First-principles data

| Crystal | Case | Method | Remark | Result |
|---|---|---|---|---|
| the gas-phase dissociative electron attachment e⁻ + MePO3H2 → CH3P(O)OH⁻ + OH | parent molecule: methylphosphonic acid | B2GP-PLYP-D3(BJ)//ωB97X-D3(BJ) | not checked against measurements | thermochemical threshold at 0 K 3.29 eV |
| gas-phase protolysis Mo(N(CH3)2)4 + HCl → Mo(N(CH3)2)3Cl + HN(CH3)2 | - | r²SCAN-D4//ωB97X-D3(BJ) | the same calculation in ωB97M-V missed its lab check on activation energies | enthalpy barrier at 298 K with respect to the free reactants on the singlet potential energy surface -5.2 kJ/mol |
| the gas-phase dissociation BMeCl2⁻ → BCl2 + CH3⁻ | - | ωB97M-V//ωB97X-D3(BJ) | not checked against measurements; the ion is at best metastable | dissociation energy D_0 4.51 eV |
| beta-Si3N4 | magnesium-oxygen pair (Mg_Si–O_N), charge -1, on the N site with 3 Si at 1.73 Å, atom: Mg with 3 N at 1.93 Å and 1 O at 1.98 Å, part of the defect | DFT-r2SCAN | - | net Bader charge on Mg in the ground state 1.62 e |